Simulation summary

OH-terminated amorphous SiO₂ (4.1 OH nm⁻²), reaction Ru(PhEt)(Et-chd) → Ru(PhEt)* + Et-chd (Ru(PhEt)(Et-chd) = (1-ethyl-1,4-cyclohexadiene)(ethylbenzene)ruthenium) at a full inhibitor layer of (dimethylamino)trimethylsilane (bound by SiMe3(NMe2) + H* → SiC3H9* + C2H7N; 2.8 per nm²), less one molecule per cell,, A = 1.45 nm² per cell
functional: optB88-vdW//r2SCAN+rVV10
remark: not checked against measurements; from a constrained structure, not a true saddle; one patch of a glass that a learned potential made; the constraint may raise the top; the slab has a lower form; the true top may be higher
energy of the transition state with respect to the separated reactants: 1.61 eV
E_a from the adsorbed state: 2.76 eV
ΔE_TS = E_TS(with inhibitor) − E_TS(without inhibitor), best site on each surface: 1.63 eV

amorphous HfO₂ surface with 6.7 F atoms per nm², reaction [C2H6N]* + MoCl5 → Cl* + [C2H6N]MoCl4 at a full inhibitor layer of (dimethylamino)trimethylsilane (bound by SiMe3(NMe2) + F* → C2H6N* + SiC3H9F; 2.5 per nm²), A = 1.19 nm² per cell
functional: optB88-vdW//r2SCAN+rVV10
remark: not checked against measurements; an unconfirmed saddle; one patch of a glass that a learned potential made; the slab has a lower form
energy of the transition state with respect to the separated reactants: -0.16 eV
E_a from the adsorbed state: 0.91 eV